(511)-oriented diarsenic pentasulfide surface (#43) by r2SCAN+rVV10 (remark: perhaps lowered by a distortion) → γ_surf 0.01 J/m2
(210)-oriented ordered Mg0.2Cd0.8S surface (#82) by r²SCAN → γ_surf 0.51 J/m2